Calculated properties

ScAu8Ag2, (100) slab, ca. 14 Å thick, in the ordered crystal's own setting, outermost Ag sites occupied by Zn / HSE06 / computed VBM–CBM gap 0.0 eV